First-principles data

compound, space group, system, functional, volume [Å³/atom]
BiSc₃Te₆ (bismuth scandium telluride), Cm, -, r2SCAN+rVV10, 31.8
MnFe₂B₄ (manganese iron boride), Immm, -, r2SCAN, 7.9
PdGa₂O₃ (palladium gallium oxide), P2/m, -, r2SCAN, 11.4
Bi₂CoSnO₆ (bismuth cobalt tin oxide), P2₁/c, -, r2SCAN+U+rVV10, 13.1
Mn₄Si (manganese silicide), Pm3̄m, -, r2SCAN, 18.2
SnZn₂SiN₄, Pna2₁, -, r2SCAN+rVV10, 11.7
TiScSbO₆, P2₁/c, -, r2SCAN+rVV10, 11.1
Co₂Sb₂O₅, C2/c, -, r2SCAN+U+rVV10, 13.2
Sr₂MgZn₂O₅ (strontium magnesium zinc oxide), C2/m, -, r2SCAN, 12.6
CsSrRhH₆ (cesium strontium rhodium hydride), F4̄3m, -, r2SCAN, 15.2
CuPtSc₂O₆ (copper platinum scandium oxide), C2/m, -, r2SCAN, 11.2
Sr₃HfO₅ (strontium hafnium oxide), Fm3̄m, -, r2SCAN, 19.4
VRhGe (vanadium rhodium germanide), Pnma, -, r2SCAN, 14.6
Ca2Pd2O5, R-3m, -, r2SCAN, 13.7
CsCoPdAs2, I-4m2, -, r2SCAN, 24.4
TiCrB₃ (titanium chromium boride), Cmcm, spin polarisation off, r2SCAN, 8.4
TiHfLa₃LiO₉, Pc, -, r2SCAN, 12.9
Ti4CO2, P-3m1, -, r2SCAN+rVV10, 11.1
NiPd₂O₃ (nickel palladium oxide), C2/c, -, r2SCAN+U, 12.0
CaSnTa2O8, C2/c, no spin, r2SCAN+rVV10, 12.3
intermetallic ThNi₂Al₃, P6/mmm, -, r2SCAN, 16.4
PbTiO2, P2/m, -, r2SCAN+U+rVV10, 15.4
LiBe2BO4, Pmn21, -, r2SCAN, 7.0
MoSe (molybdenum selenide), C2/m, -, r2SCAN+rVV10, 19.4